surface-fluorinated monoclinic HfO2(-111) (F coverage: 18.3 atoms/nm²), reaction Hf* + F* + HNMe2(g) → Hf(NMe2)* + HF(g) at a top Hf atom (originally bonded to 6 F; already out on the surface, 6.3 Å from its lattice site), in a rebuilt form of the surface, 1.31 nm² cell by HSE06-D3(BJ)//r2SCAN+rVV10 (remark: not checked against measurements; includes a rearrangement of the surface; the surface has many rebuilt forms, and lower ones may exist; the surface is metastable, as it has a lower form) → reaction energy of the ligand uptake step 0.81 eV